- InTeS (P21/c, monoclinic): r2SCAN+rVV10 ΔE_f -0.47 eV/atom
- Sr2CrSbO6 (C2/m, monoclinic): r2SCAN+U incompressibility 171 GPa